{"compound": "MoHfN2", "space_group": "P-6m2", "method": "GGA-PBEsol", "remark": "doubtful", "basal-plane resistivity due to electron-phonon scattering at 300 K [μΩ-cm]": 39.58, "c-axis electron-phonon resistivity at 300 K [μΩ-cm]": 255.6, "λ_e-ph": 0.287, "electron mean free path at 300 K [nm]": 6.683}
{"compound": "Cu", "space_group": "Fm-3m", "observed": "resistivity 1.67 μΩ cm (293 K, bulk)", "method": "GGA-PBEsol", "ρ(300 K) [μΩ-cm]": 1.7}
{"compound": "AgAl", "space_group": "P-3m1", "method": "GGA-PBEsol", "remark": "without LO-TO splitting", "top zone-centre optical mode [cm⁻¹]": 332}
{"compound": "In2PN", "space_group": "P-4m2", "method": "DFT-LDA", "V/N [Å^3/atom]": 19.4}
{"compound": "CaCN2", "space_group": "R-3m", "system": "at 2 GPa", "method": "GGA-PBEsol", "elastic modulus C13 [GPa]": 66.47, "elastic modulus C33 [GPa]": 230.9, "elastic modulus C44 [GPa]": 2.76, "Hill-averaged Poisson ratio": 0.412}
{"compound": "CaPbSe2", "space_group": "P4/mmm", "method": "GGA-PBEsol", "remark": "doubtful", "formation energy referenced to the Fm-3m phases of CaSe and PbSe [meV/atom]": 8.645}
{"compound": "ZnCdMgTe3", "space_group": "P3m1", "method": "TASK", "theoretical direct band gap [eV]": 2.298}
{"compound": "InNaO2", "space_group": "R-3m", "system": "+1% uniaxial strain along [0001]", "method": "PET-OMat-S (machine-learned potential)", "Tr(κ_L)/3 at 300 K [W/(m K)]": 7.795, "phonon thermal conductivity perpendicular to the c-axis at 300 K [W/(m K)]": 10.09, "lattice contribution to the c-axis thermal conductivity at 300 K [W/(m K)]": 3.216, "average κ_L at 300 K (isotopically pure) [W/(m K)]": 7.802}